| Formula | Symmetry | Theory | Mean spin polarization of the phonon-limited electrical conductivity [%] | Maximum spin polarization of the phonon-limited current over all directions [%] | abs(mean current spin polarization), e–ph scattering only [%] | Phonon-limited electrical resistivity at 300 K in the lowest-resistivity direction [micro-ohm cm] |
|---|---|---|---|---|---|---|
| D019 Fe3Sn | P63/mmc | DFT (PBEsol) | 55 | 56 | 55 | 13.19 |